Calculated properties

CrIr3 (Pm-3m)
functional: DFT (LDA)
cell volume per atom: 13.2 Å3/atom